With r2SCAN+U, we obtain for NpLaO4 (space group P4/mmm) a mass density of 8.85 g/cm³ and a signed distance to the hull of all other phases (positive above) of 74 meV per atom. Calculations on LiTl2CrF6 (space group Fm-3m) with r2SCAN yield a volume per atom of 14 Å^3/atom.